* c-Si, interstitial N, charge 0, spin 1/2, about Cs symmetry, nucleus: Si with 4 Si at 2.37 to 2.46 Å, 3.29 Å from the atom with the most spin: hybrid DFT (HSE06) (remark: the isotropic part lacks core polarization) isotropic ²⁹Si hyperfine coupling a -95.0 MHz, axial ²⁹Si hyperfine coupling b (A∥ = a + 2b) 3.92 MHz